crystal  case  functional  remark  result
reaction Hf(N(CH3)2)CpN* → HfCpN* + N(CH3)2* on Hf/N-terminated HfN(100)  -  harmonic transition-state theory on rev-vdW-DF2  this method missed its lab check on barriers  log10(k_1/s⁻¹), forward step, T = 200 °C -1.7; log10(k_1/s⁻¹), forward step, T = 300 °C 0.9; log10(k_1/s⁻¹), forward step, T = 400 °C 2.7; log10 of the reverse reaction rate per site in s⁻¹ at unit coverages and 300 °C 7.0
reaction Al(CH3CH(CH2)CH3)(Me-amd)* → Al(CH3CH(CH2)CH3)* + Me-amd* on Al/Cu-terminated η2-CuAl(001) (axes b < c < a)  Me-amd: N,N'-dimethylacetamidinate  harmonic transition-state theory on optB88-vdW//rev-vdW-DF2  the same calculation in rev-vdW-DF2 missed its lab check on barriers; a much lower path may exist  log10(k_1/s⁻¹), forward step, T = 200 °C 2.0; log10(k_1/s⁻¹), forward step, T = 300 °C 4.1; log10(k_1/s⁻¹), forward step, T = 400 °C 5.6; log10 of the reverse reaction rate per site in s⁻¹ at unit coverages and 300 °C 6.8
the reaction OH* → H* + O* on Ir(211) precovered with 9.1 O per nm²  1.09 nm² cell  harmonic transition-state theory on RPBE//rev-vdW-DF2  the layer rearranges into a higher form than its reference, and a lower one may exist; the layer has a lower arrangement that the search missed; the search may have missed a lower arrangement of the layer  log10(k_1/s⁻¹), forward step, T = 200 °C 0.0; log10(k_1/s⁻¹), forward step, T = 300 °C 2.3; log10(k_1/s⁻¹), forward step, T = 400 °C 3.9
AlH₂* + NiCl₂* -> AlH₂Cl* + NiCl* on Al-terminated NiAl (100)  -  harmonic transition-state theory on rev-vdW-DF2  this method missed its lab check on barriers  log10 k_fwd (s⁻¹ per site, unit coverages) at 200 °C 8.0; log10 k_fwd (s⁻¹ per site, unit coverages) at 300 °C 8.7; log10 k_fwd (s⁻¹ per site, unit coverages) at 400 °C 9.2
reaction MoH2(EtCp)2* + H* → MoH2(EtCp)* + EtCpH* on Mo(110) precovered with 9.1 H per nm²  1.75 nm² cell, EtCpH: 1-ethylcyclopentadiene  harmonic transition-state theory on r2SCAN+rVV10//rev-vdW-DF2  the same calculation in rev-vdW-DF2 missed its lab check on clean surfaces' barriers; an adsorbate's ring lies on the surface, and has nearly left its metal; the barrier may be too low, as DFT didn't follow the whole path; DFT didn't follow the whole path; may be too fast, as any rise to the separated fragments isn't counted  log10 k_fwd (s⁻¹ per site, unit coverages) at 200 °C -21.3; log10 k_fwd (s⁻¹ per site, unit coverages) at 300 °C -15.4; log10 k_fwd (s⁻¹ per site, unit coverages) at 400 °C -11.3
the reaction HCOOH* → CHOH* + O* on Ru(10-15) precovered with 1.8 (EtCp) per nm²  1.69 nm² cell  harmonic transition-state theory on r2SCAN+rVV10//rev-vdW-DF2  the same calculation in rev-vdW-DF2 missed its lab check on clean surfaces' barriers; an adsorbed state may be short-lived  log10(k_1/s⁻¹), forward step, T = 200 °C 3.3; log10(k_1/s⁻¹), forward step, T = 300 °C 5.0; log10(k_1/s⁻¹), forward step, T = 400 °C 6.2
the reaction Al(CH2CHCH2)Cl* → Al(CH2CHCH2)* + Cl* on Al-terminated Ni2Al3(10-11)  -  harmonic transition-state theory on RPBE//rev-vdW-DF2  -  log10(k_1/s⁻¹), forward step, T = 200 °C 10.4; log10(k_1/s⁻¹), forward step, T = 300 °C 10.8; log10(k_1/s⁻¹), forward step, T = 400 °C 11.0; log10 of the reverse reaction rate per site in s⁻¹ at unit coverages and 300 °C 9.7
reaction AlH2(hfac)* → AlH(hfac)* + H* on Cu(111)  hfac: hexafluoroacetylacetonate  harmonic transition-state theory on RPBE//rev-vdW-DF2  a bond is so stretched that an adsorbate may be little more than its pieces; the saddle is mainly another motion than the bond's breaking  log10(k_1/s⁻¹), forward step, T = 200 °C 13.0; log10(k_1/s⁻¹), forward step, T = 300 °C 13.1; log10(k_1/s⁻¹), forward step, T = 400 °C 13.1
the reaction NiO(iPr-dad)* → Ni(iPr-dad)* + O* on Ni(111)  iPr-dad: 1,4-diisopropyl-1,4-diazabutadiene  harmonic transition-state theory on rev-vdW-DF2  this method missed its lab check on barriers; the saddle has no imaginary mode on a rigid slab  log10(k_1/s⁻¹), forward step, T = 200 °C 8.0; log10(k_1/s⁻¹), forward step, T = 300 °C 8.9; log10(k_1/s⁻¹), forward step, T = 400 °C 9.5; log10 of the reverse reaction rate per site in s⁻¹ at unit coverages and 300 °C 11.1
the reaction CH2OH* → CHOH* + H* on Si/Ti-terminated C54-TiSi2(131) (axes a < b < c)  -  harmonic transition-state theory on r2SCAN+rVV10//rev-vdW-DF2  the same calculation in rev-vdW-DF2 missed its lab check on barriers  log10(k_1/s⁻¹), forward step, T = 200 °C 3.8; log10(k_1/s⁻¹), forward step, T = 300 °C 5.4; log10(k_1/s⁻¹), forward step, T = 400 °C 6.4; log10 of the reverse reaction rate per site in s⁻¹ at unit coverages and 300 °C 7.2
surface decomposition of Co(CO)* to Co* + CO* over Co(0001)  -  harmonic transition-state theory on rev-vdW-DF2  this method missed its lab check on barriers; a ligand is bound by another atom than usual  log10(k_1/s⁻¹), forward step, T = 200 °C 11.8; log10(k_1/s⁻¹), forward step, T = 300 °C 12.0; log10(k_1/s⁻¹), forward step, T = 400 °C 12.1
reaction Rh(cod)(Cp)* → Rh(cyclo[CCH2CH2CHCHCH2CH2CH])(Cp)* + H* on Rh(211) precovered with 7.9 O per nm²  1.78 nm² cell, cod: 1,5-cyclooctadiene  harmonic transition-state theory on rev-vdW-DF2  this method missed its lab check on clean surfaces' barriers; the surface itself rearranges; the layer rearranges into a higher form than its reference, and a lower one may exist; an adsorbate's ring lies on the surface, and has nearly left its metal; the barrier may be too high, as the path starts above the reactants' lowest state; may be too fast, as any rise to the separated fragments isn't counted  log10(k_1/s⁻¹), forward step, T = 200 °C 4.9; log10(k_1/s⁻¹), forward step, T = 300 °C 6.4; log10(k_1/s⁻¹), forward step, T = 400 °C 7.5
dissociation of adsorbed SiH₃SiH to adsorbed SiH₃ and SiH on Si-terminated HfSi(210) (lattice constants b < c < a)  -  harmonic transition-state theory on r2SCAN+rVV10//rev-vdW-DF2  the same calculation in rev-vdW-DF2 missed its lab check on barriers; an adsorbate has partly split  log10(k_1/s⁻¹), forward step, T = 200 °C 5.7; log10(k_1/s⁻¹), forward step, T = 300 °C 6.9; log10(k_1/s⁻¹), forward step, T = 400 °C 7.7
elementary step HCl* → Cl* + H* on the Si-terminated CoSi₂(111) surface bearing 9.9 pre-adsorbed Cl per nm²  1.12 nm² cell  harmonic transition-state theory on r2SCAN+rVV10//rev-vdW-DF2  the same calculation in rev-vdW-DF2 missed its lab check on clean surfaces' barriers; the surface itself rearranges; the layer rearranges into a lower form than its reference; the layer has a lower arrangement that the search missed; counts from the reactant's rearranged layer; may include a further rebuilding of the surface  log10(k_1/s⁻¹), forward step, T = 200 °C -0.4; log10(k_1/s⁻¹), forward step, T = 300 °C 1.6; log10(k_1/s⁻¹), forward step, T = 400 °C 3.0
elementary step CFO* + * → CO* + F* on Pt(111)  -  harmonic transition-state theory on r2SCAN+rVV10//rev-vdW-DF2  the same calculation in rev-vdW-DF2 missed its lab check on barriers  log10(k_1/s⁻¹), forward step, T = 200 °C 9.9; log10(k_1/s⁻¹), forward step, T = 300 °C 10.4; log10(k_1/s⁻¹), forward step, T = 400 °C 10.7; log10 of the reverse reaction rate per site in s⁻¹ at unit coverages and 300 °C 7.8
the reaction Ru(Me-amd)2(CO)2* → Ru(CH3NC(CH3)NCH2)(Me-amd)(CO)2* + H* on Al-terminated RuAl(100) precovered with 4.3 C2H5 per nm²  1.61 nm² cell, Me-amd: N,N'-dimethylacetamidinate  harmonic transition-state theory on RPBE//rev-vdW-DF2  may be too fast, as any rise to the separated fragments isn't counted; the reactant is unbound in this method, so this means little  log10(k_1/s⁻¹), forward step, T = 200 °C -27.7; log10(k_1/s⁻¹), forward step, T = 300 °C -21.3; log10(k_1/s⁻¹), forward step, T = 400 °C -16.8